Within r2SCAN+rVV10, gaseous AlF2(OCH3) is found to have a ΔE_dim per dimer, negative when the dimer is bound of -3.26 eV. An O atom (bonded to 2 In and 2 Zn; 3.83 Å from the defect) at an O vacancy (charge +2; the missing O was bonded to 1 In and 2 Ga; nearest metals Ga at 2.1 Å, In at 2.4 Å, Ga at 2.5 Å, Ga at 3.2 Å and Ga at 3.4 Å) in amorphous multicomponent oxide with In, Ga and Zn cations in a mole ratio of 1:2:1 was studied in LAK on r2SCAN geometries (remark: such values missed their lab check; a learned potential made the glass), where its C_Q(¹⁷O) equals -2.16 MHz. Within RPBE, Li5Ni3N3 [P-62m, #189] (remark: not checked against measurements) is found to have a ballistic conductance per unit area across the (0001) plane of 1.22 ×10¹⁵ S/m², a ballistic conductance per unit area across the (10-10) plane of 0.113 ×10¹⁵ S/m², a ballistic conductance per unit area across the (11-20) plane of 0.117 ×10¹⁵ S/m², a ballistic conductance per unit area across the (10-11) plane of 1.04 ×10¹⁵ S/m² and an average Sharvin conductance per unit area over all plane orientations of 0.620 ×10¹⁵ S/m². the CH3CHC* → CH2CHC* + H* step on the Si-terminated IrSi(011) slab (axes b < a < c) was studied in harmonic transition-state theory on rev-vdW-DF2 (remark: this method missed its lab check on barriers), where its log10 of the forward rate constant in s⁻¹ at 200 °C equals 3.3, its log10 of the forward rate constant in s⁻¹ at 300 °C equals 4.9, its log10 of the forward rate constant in s⁻¹ at 400 °C equals 6.1 and its common logarithm of the rate constant of the back reaction in s⁻¹ per site, at 300 °C and unit coverages equals 4.1. the gas-phase dissociative ionization e⁻ + Fe(CO)4(NCMe) → Fe(CO)3(NCMe)⁺ + CO + 2 e⁻ (NCMe: acetonitrile) was studied in B2GP-PLYP-D3(BJ)//ωB97X-D3(BJ) (remark: not checked against measurements; the double hybrid and the other functionals disagree; a ground state's spin is unsure), where its thermochemical threshold E_th(0 K) equals 9.28 eV. Sr-doped polar orthorhombic ZrO2 (Pca2₁) with Sr on 6.25% of cation sites and charge-compensating vacancies on 3.12% of O sites ((001)-oriented film, ε = -2% (biaxial), one Zr30Sr2O62 special quasirandom structure, monodomain, x1 along the long cell axis, x3 along P referenced to fluorite) was studied in r2SCAN+rVV10 (remark: not checked against measurements), where its stiffness matrix element C44 equals 86 GPa, its stiffness matrix element C55 equals 83 GPa and its stiffness matrix element C66 equals 114 GPa. Within rev-vdW-DF2//r2SCAN+rVV10, SiMe3(OEt) adsorbed on amorphous HfO2 with 6.7 OH per nm² (coverage 0.84 per nm², intact) (remark: not checked against measurements; one small patch, and a learned potential made the glass) is found to have an energy of adsorption, negative when adsorption is favorable of -1.04 eV. Within CCSD(T)//ωB97X-D3(BJ), the gas-phase dissociation AlH3(NMe3) → AlH2(NMe3) + H (remark: not checked against measurements) is found to have a BDE at 0 K of 3.76 eV. the fragmentation of gaseous Se(OH)2 into Se(OH) and OH⁻ upon electron capture was studied in PBE0-D3(BJ)//ωB97X-D3(BJ) (remark: not checked against measurements), where its thermochemical threshold E_th(0 K) equals 1.23 eV. gaseous CoCl(CO)2 (name: dicarbonylchlorocobalt) was studied in binary-encounter-Bethe (BEB) theory on Hartree-Fock orbitals with an ωB97M-V threshold (remark: not checked against measurements; Hartree-Fock's electronic state may differ from DFT's), where its total ionisation cross section σ_ion for 10 eV electrons equals 0.0545 Å², its total ionisation cross section σ_ion for 12 eV electrons equals 0.313 Å², its total ionisation cross section σ_ion for 15 eV electrons equals 1.29 Å², its total ionisation cross section σ_ion for 20 eV electrons equals 3.01 Å², its total ionisation cross section σ_ion for 30 eV electrons equals 6.21 Å² and its total ionisation cross section σ_ion for 50 eV electrons equals 9.34 Å². The etch step (*N)SiF3 + *Si-F → *N-*Si + SiF4(g), where the two that stay were already bonded before the step (SiF4 leaving, with a neighbour's F; once the site has reacted with 2 HF) on β-Si3N4(0001) facet functionalized with F at 6.0/nm² and NH at 6.0/nm² (surface area of 1.50 nm² per cell) was studied in r2SCAN+rVV10 (remark: the saddle covers only part of the step), where its Bader charge on the reacting N atom in the transition state equals -2.24 e and its Bader charge on the reacting F atom in the transition state equals -0.87 e. Within r2SCAN+rVV10, wurtzite ZnO with S on 4.17% of the anion sites (stress-free, Zn48O46S2 cell) is found to have a mean Born effective charge of zinc at right angles to the c axis of 2.09 e, an average cc component of the Born effective charge tensor of Zn of 2.15 e, a mean Born effective charge of oxygen at right angles to the c axis of -2.11 e, an average cc component of the Born effective charge tensor of O of -2.16 e, a mean Born effective charge of sulfur at right angles to the c axis of -1.47 e and an average cc component of the Born effective charge tensor of S of -1.86 e. Within PBE0-D3(BJ)//ωB97X-D3(BJ), gaseous BeO (name: beryllium monoxide) (remark: not checked against measurements) is found to have a VIE of 9.92 eV, an AIE of 9.71 eV, a vertical electron affinity (VEA) of 2.24 eV, an adiabatic electron affinity EA_ad of 2.28 eV and a vertical detachment energy of the anion of 2.32 eV. Within LAK on r2SCAN geometries, a Ga atom (bonded to 5 O; to 6 O without the defect; 2.19 Å from the defect) at an O vacancy (charge +2; the missing O was bonded to 1 In, 2 Ga and 1 Zn; nearest metals Ga at 2.2 Å, Ga at 2.2 Å, In at 2.3 Å, Zn at 2.7 Å and In at 3.3 Å) in non-crystalline InGaZnO4 (remark: such values missed their lab check; a learned potential made the glass) is found to have a ⁷¹Ga quadrupolar coupling constant C_Q of 17.3 MHz. Within rev-vdW-DF2, a 0°-aligned WSe2 bilayer undergoing interlayer slip from AbA-BcB to AbA-CaC stacking (+1% equibiaxial strain, bottom-up stacking notation, uppercase anions) (remark: not checked against measurements) is found to have a fixed lattice constant (a = (1 + ε)a_monolayer at the applied strain ε) of 3.332 angstrom, a change in the electrostatic potential rise from the vacuum below to the vacuum above of 114.6 mV, a switchable 2D polarization (half the absolute change in out-of-plane dipole moment per unit area) of 0.507 pC/m, a monolayer C11^2D of 115.8 N/m and a monolayer C12^2D of 21.3 N/m. the gas-phase dissociation Ir(allyl)(CO)⁺ → Ir(allyl)⁺ + CO was studied in ωB97M-V//ωB97X-D3(BJ) (remark: not checked against measurements), where its 0 K dissociation energy equals 2.02 eV. the RuCl2(CO)2⁺ + CO + 2e⁻ channel in electron ionization of gas-phase RuCl2(CO)3 was studied in ωB97M-V//ωB97X-D3(BJ) (remark: not checked against measurements; a ground state's spin is unsure), where its thermochemical threshold E_th(0 K) equals 10.62 eV. Within rev-vdW-DF2, the Mo((CH3)3CN) fragment adsorbed on the (110) surface of molybdenum (remark: a bond is so stretched that an adsorbate may be little more than its pieces; a ligand is bound by another atom than usual) is found to have a minimum Mo(ads)-Mo(surf) bond distance of 2.38 angstrom, a shortest N–Mo bond length between adsorbate and surface of 2.09 angstrom, a largest C-C bond length inside the adsorbate of 1.54 angstrom and an adsorbate C–N bond length of 1.49 angstrom. Within HSE06 on r2SCAN geometries, 4H-SiC (P63mc) with a substitutional Bi concentration of 1.0×10²¹/cm³ (2.08% of C lattice sites) (neutral dopant in a periodic supercell, hexagonal site with 4 Si neighbors, undoped r2SCAN lattice parameters, 3m site symmetry, without SOC) (remark: not checked against measurements; another form is close in energy, and other methods may prefer it; one dopant per cell can't show mixed charge states) is found to have a ratio of free-electron concentration to dopant concentration of 1. Cd on Pt's site at the intrinsic stacking fault on (111) in Pt [Fm-3m] was studied in RPBE on r2SCAN geometries (remark: not checked against measurements), where its ΔE_seg (site adjacent to the fault plane, nearest position, negative = segregation favored) equals -0.111 eV. Within r2SCAN+rVV10, the reaction P=O + H2O → P(OH)-OH of one molecule with one P=O bond in Si32P4O74 model of phosphosilicate glass with one phosphorus atom per eight silicon atoms (at one 1.45 Å double bond between the attacked P (bonded to 4 O) and O (bonded to 1 P), selected for its low transition state) (remark: the glass is a bond-switching model) is found to have a calculated HOMO–LUMO gap at Γ of the initial molecule-free cell of 5.85 eV, a calculated reactant-state energy gap of the cell at the Gamma point (molecule alongside) of 5.56 eV, a calculated supercell bandgap at the Γ point in the transition state of 5.34 eV and a calculated E_g (supercell, Γ, product state) of 5.86 eV. The reaction Ru(tmm)(CO)3 → Ru(tmm)(CO)2* + CO (Ru(tmm)(CO)3 = tricarbonyl(trimethylenemethane)ruthenium) at a full inhibitor layer of aniline (bound by aniline → C6H6N* + H*; 1.4 per nm²) on dried a-SiO2 with strained, exposed Si sites and 1.4 free OH/nm² (1.45 nm² slab cell, gas phase at 10 Pa) was studied in transition-state theory on ωB97M-V//r2SCAN+rVV10 (remark: not checked against measurements; an unconfirmed saddle; one patch of a glass that a learned potential made; the slab has a lower form; with estimated vibrations), where its log₁₀ of the net reaction rate per surface site (s⁻¹) at 150 °C, side reactions ignored equals -13.8, its log₁₀ of the net reaction rate per surface site (s⁻¹) at 250 °C, side reactions ignored equals -11.3 and its log₁₀ of the net reaction rate per surface site (s⁻¹) at 350 °C, side reactions ignored equals -9.7. lone Al adatom on a suspended 1H-MoS2 sheet, one layer thick, with a 21.8° tilt boundary of pentagons and heptagons with S-S bonds was studied in r2SCAN+rVV10 (remark: not checked against measurements; a trap on the path costs more to leave; the highest hop lies on one face, not in the crossing; leaving the opening costs more), where its penetration barrier through the sheet from the landing site equals 0.29 eV. Within HSE06 on r2SCAN geometries, an In atom (neighbours O at 2.04, 2.07, 2.11, 2.15 and 2.34 Å; nearest metal Ga at 3.25 Å; 5.06 Å from the defect) at an O vacancy (charge +1; the missing O was bonded to 1 In and 2 Zn; nearest metals In at 2.0 Å, Zn at 2.0 Å, Zn at 2.5 Å, In at 3.4 Å and In at 3.4 Å) in amorphous multicomponent oxide with In, Ga and Zn cations in a mole ratio of 1:3:2 (remark: not checked against measurements; a learned potential made the glass; this method's Ga and In couplings were 30 to 70% too small in two measured radicals; the isotropic part lacks core polarization; this form is never the stable one in HSE06) is found to have an a_iso(¹¹⁵In) of 37.7 MHz, a principal value of A(¹¹⁵In) with the smallest magnitude of 37.1 MHz, a second-strongest principal hyperfine coupling to the indium-115 nucleus of 37.4 MHz and a principal hyperfine parameter A_ii of ¹¹⁵In (largest in magnitude) of 38.6 MHz. Within harmonic transition-state theory on r2SCAN+rVV10//rev-vdW-DF2, WF* → W* + F* on W(110) (remark: the same calculation in rev-vdW-DF2 missed its lab check on barriers) is found to have a log10 of the forward rate constant in s⁻¹ at 200 °C of 1.3, a log10 of the forward rate constant in s⁻¹ at 300 °C of 3.2, a log10 of the forward rate constant in s⁻¹ at 400 °C of 4.6 and a common logarithm of the rate constant of the back reaction in s⁻¹ per site, at 300 °C and unit coverages of 9.2. Within ωB97M-V//ωB97X-D3(BJ), gaseous GeF4(NMe3) (name: tetrafluoro(trimethylamine)germanium) is found to have a N 2p character of the orbital vacated on vertical ionization of 48 %, a H 1s character of the orbital vacated on vertical ionization of 18 %, a F 2p character of the orbital vacated on vertical ionization of 17 %, a C 2p character of the orbital vacated on vertical ionization of 11 % and a root-mean-square radius of the orbital emptied on vertical ionisation of 1.8 angstrom. tellurium-alloyed rutile TiO2 containing 3 Te in place of Ti per 8 formula units (stress-free C2 structure, single quasirandom configuration, undistorted rutile axes chosen so that a ≤ b) was studied in LDA (remark: not checked against measurements), where its unit-cell dimension a equals 4.760 angstrom, its lattice parameter b equals 4.760 angstrom, its c equals 3.083 angstrom, its volume per f.u. equals 34.89 Å^3 and its maximum deviation of the cell angles from 90° equals 2.5 degrees. Within HSE06, a Mo_i center in quartz-type germanium(IV) oxide (remark: a lower state may be missing; a charge may not be stable; the carriers may be the host's own; this method missed its lab check) is found to have a highest stable charge state of 6 e. Ti on La's site in hexagonal La2O3 [P-3m1] (in its lowest form at each charge) was studied in DD-r2SCAN (remark: the supercell may bias an open shell's anisotropy; not checked against measurements), where its biaxial strain coefficient of the formation energy ((001) plane, tensile strain positive) in charge state +2, Fermi energy at the valence-band maximum equals 163 meV/%, its dE_f/dε for uniaxial stress ∥ [100] (ε > 0 in tension, q = +2, E_F = E_VBM, min. over orientations) equals 4 meV/% and its maximum strain derivative of the defect formation energy over orientations, uniaxial tension along [100], charge state +2, Fermi level at the VBM equals 45 meV/%. the oxidation of the Si–Ge linkage in the SiGe model compound SiH2(OH)–Ge(GeH3)3 with AcOOH in H2O (stepwise oxidation mechanism, 3 additional explicit waters, etchant concentration 1 mol/L) was studied in r2SCAN-D4/SMD//B3LYP-D4 (remark: this method missed its lab check; ωB97M-V's barriers for Ge and SiGe are far above those from measured etch rates), where its ΔG‡ at 25 °C (maximum rise in G from the reactants or any prior minimum) equals 56.6 kJ mol⁻¹ and its base-10 logarithm of the per-bond Eyring rate in s⁻¹ at 25 °C and an etchant concentration of 1 mol L⁻¹ equals 2.9. Within HISS, an N vacancy near the interface of SiO2 on Si3N4 (6.2 Å into the amorphous Si3N4 from interface 2, at a site bonded to 3 Si, Fermi level at the VBM of amorphous Si3N4, against N2 molecules) (remark: one site in one model; a nearby site is lower; a lower state of another sort isn't counted; not checked against measurements) is found to have a formation energy for a defect charge of +1 of 2.14 eV. Within ωB97X-D3(BJ), gaseous BMe2(NSi2H6) (name: (disilylamino)dimethylborane) is found to have a zero-point vibrational energy of 3.727 eV.